Calculated properties

Calculations on α-Fe$_{2}$O(PO$_{4}$) with r²SCAN+U yield a net spin moment of 0.0 μ_B/atom. Calculations on Ca2Ni3O8 [C2/m] with r2SCAN yield an a-axis lattice thermal conductivity at 300 K (r2SCAN, phonon BTE) of 14.84 W m-1 K-1, a lattice thermal conductivity along the b axis at 300 K (BTE, r2SCAN) of 20.66 W m-1 K-1, a κ$_{L}$ along c at 300 K (r2SCAN-BTE) of 23.01 W m-1 K-1, a phonon MFP at 50% of cumulative κ$_{L}$ at 300 K from the Boltzmann transport equation with r2SCAN of 71.0 nm, a r2SCAN-BTE orientationally averaged lattice thermal conductivity at 300 K in the isotopically pure limit of 19.80 W m-1 K-1 and a r2SCAN BTE 4ph share of heat-carrying phonon scattering at T = 300 K of 2.5 %. With r²SCAN+rVV10, we obtain for rhombohedral LaBiO$_{3}$ [R3c] a mean atomic volume of 17 Å³ per atom. Calculations on monoclinic SrTi$_{2}$O$_{5}$ [C2] with r2SCAN yield a density of 4.47 g/cm^3, an energy relative to competing phases of 11 meV per atom and a cohesive energy of 6.57 eV atom⁻¹. Calculations on rhombohedral ZrNbC$_{2}$ [R$\bar{3}$m] with PBEsol yield a net spin moment of 0.0 μ_B/atom. Calculations on LiInS2 [Pna21] with a fit to the RPA's screening (on r²SCAN's bands) yield an inverse range of the dielectric screening of 1.19 Å⁻¹. Calculations on zinc-blende BePo [F-43m] with DD-r²SCANH with spin-orbit coupling yield an energy by which the lowest direct gap exceeds the band gap with the DD-r2SCANH functional of 0.27 eV. Calculations on monoclinic La$_{2}$MnTiO$_{6}$ [P2$_{1}$/c] with r²SCAN+U yield a mean atomic volume of 13 Å³ per atom. Calculations on monoclinic BiAsTe$_{3}$ [P2$_{1}$/m] with r²SCAN+rVV10 yield a mean atomic volume of 33 Å³ per atom. Calculations on monoclinic Bi$_{2}$ScSe$_{4}$Cl [C2/m] with r²SCAN+rVV10 yield a density of 6.55 g/cm^3, an energy relative to competing phases of 51 meV per atom and a cohesive energy of 3.73 eV atom⁻¹. Calculations on Ca2Ni2In [Cmmm] with r2SCAN yield a density of 4.84 g/cm^3, an energy relative to competing phases of 72 meV per atom, a cohesive energy of 3.41 eV atom⁻¹ and a density of states at the Fermi energy of 0.62 per eV per atom. With r2SCAN, we obtain for a (101)-oriented surface of orthorhombic NaAg$_{2}$In$_{5}$ [Immm] an electron work function of 3.9 eV.